Simulation summary

At the DFT (r2SCAN) level, TaVO5 [P-1, #2] shows a mixing energy relative to Ta2O5 and V2O5 in the C2/c structure of 21.26 meV per atom.
At the hybrid DFT (HSE06) level, a neutral Cu-on-Sn antisite in CuSn2GaO4 [C2/m] (32-atom cell) (remark: doubtful) shows a calculated largest gap near EF of 1.260 eV.